Computed values

Calculations on FePdP$_6$ (space group No. 12) with r2SCAN yield a ⟨q$_{Bader}$⟩(Fe) of 0.35 e, a ⟨q$_{Bader}$⟩(Pd) of -0.01 e and a ⟨q$_{Bader}$⟩(P) of -0.06 e.
Calculations on the 193Ir Mössbauer spectrum of IrAgIn4 (space group I4/mcm) with r2SCAN yield an isomer shift (IS) at the Ir site relative to Ir metal of -0.87 mm/s.
Calculations on La$_4$SbAs$_2$P (space group No. 10) with r²SCAN+rVV10 (remark: metallic, and in good metals electrons carry most of the heat) yield a bulk/shear modulus ratio of 1.64, a longitudinal speed of sound of 4.60 km s⁻¹, a S-wave velocity V$_S$ of 2.67 km s⁻¹, a mean sound speed of 2.96 km s⁻¹, a Θ$_D$ of 283 K and a minimum lattice thermal conductivity of 0.57 W m-1 K-1.
Calculations on Na$_6$OTe$_2$ (space group No. 164) with r2SCAN yield a volume of 23.2 Å³/atom.